Within DD-RSH-CAM, C₆H₁₈B₃Cl₆N₃Pb₃ (R3c) is found to have a calculated bandgap of 5.89 eV.